DFT results

| formula | functional | C-C distance in the transition state (breaking bond) [Å] | magnitude of the transition state's imaginary frequency (rigid slab) [cm-1] | net Bader charge on the adsorbate in the transition state [e] | zero-point correction to the forward barrier [eV] |
|---|---|---|---|---|---|
| decomposition of adsorbed CC(O)CC(C)O to adsorbed CC(C)O and adsorbed CCO on the Mo(321) surface | rev-vdW-DF2 | 2.17 | 311 | -3.74 | -0.11 |
| the reaction CHCCCHCHC* → CCHCHC* + CHC* on Rh(211) | rev-vdW-DF2 | 1.89 | 208 | -0.97 | -0.08 |
| the reaction CCHCHCCHO* → CHCHCCHO* + C* on Ir(111) | rev-vdW-DF2 | 2.26 | 180 | -0.85 | -0.04 |